r²SCAN+rVV10 run on C10H13Br2N (Fdd2) finished: hole eff. mass (a direction) = 3.1 mₑ, c-axis hole effective mass = 4.0 mₑ, hole effective mass along b = 4.7 mₑ
r2SCAN run on InIrDy (P-62m) finished: In 5p orbital occupancy per atom = 2.1, In 5p-band center vs. EF (occupied states) = -3.03 eV
r2SCAN run on Mg4Ni2Ga3 (C2/m) finished: C11 = 107 GPa, C12 = 52.0 GPa, C13 = 40.7 GPa, C22 = 171 GPa, C23 = 53.6 GPa, C33 = 116 GPa
r2SCAN run on Pt3MoSi4 (Pnma) finished: E_f = -0.66 eV/atom
r2SCAN run on MgPtIn4 (I4/mcm) finished: intensity reflection coefficient at 450 nm = 69 %, intensity reflection coefficient at 550 nm = 67 %, intensity reflection coefficient at 633 nm = 65 %, intensity reflection coefficient at 650 nm = 65 %
r2SCAN run on perovskite calcium zirconium sulfide (Pnma) finished: electron band mass = 0.59 mₑ
r²SCAN+rVV10 run on La4Ca2Sb3N2 (I4/mmm) finished: average partial charge on calcium by Bader partitioning = 1.45 e, average partial charge on lanthanum by Bader partitioning = 1.56 e, average partial charge on antimony by Bader partitioning = -1.84 e, average partial charge on nitrogen by Bader partitioning = -1.80 e
HSE06 run on calcium heptafluorotantalate (P2_1/m) finished: calculated Eg (direct) = 7.88 eV, calculated band gap with SOC = 7.77 eV, calculated lowest direct energy gap with spin–orbit effects = 7.85 eV